Simulation summary

Task: estimate the r2SCAN+U result for the (001) surface of K2Mn4FeAlO12 in C2/m (remark: may be polar).
Answer: surface formation energy 1.0 J/m2

Q: What does DFT-PBEsol give for the (001) face of YZrTaN4 in Pnma, no. 62?
A: The surface formation energy is 1.7 J/m2.

Q: What does r2SCAN+U give for the (11-2) face of PbCu2O2 in C2/c, no. 15?
A: The surface formation energy is 0.5 J/m2.

Q: What does DFT (r2SCAN) give for the (100) face of Bi2ZrTiO7 in P4_1, no. 76?
A: The surface formation energy is 0.8 J/m2.